Computed values

crystal & system & theory & remark & ¹⁷O quadrupole coupling constant (C_Q) [MHz] \\
\hline
reduced-density amorphous InGaZnO₄ (ρ = 4.75 g cm⁻³) & O atom (bonded to 1 In, 1 Ga and 1 Zn; 2.50 Å from the defect) at an O vacancy (charge 0; the missing O was bonded to 1 In and 2 Ga; nearest metals In at 1.6 Å, Ga at 1.6 Å, Ga at 2.5 Å, Ga at 3.3 Å and Ga at 3.6 Å) & LAK on r2SCAN geometries & such values missed their lab check; a learned potential made the glass; includes a lasting rearrangement of the glass & 5.17 \\